First-principles data

When acac_ad + H2O_ad → Hacac_ad + OH_ad on the (100) surface of Rh (Hacac: acetylacetone (enol), acac: acetylacetonate) is calculated with optB88-vdW//rev-vdW-DF2 (remark: not checked against measurements), the reaction energy (each species adsorbed separately) is -0.33 eV.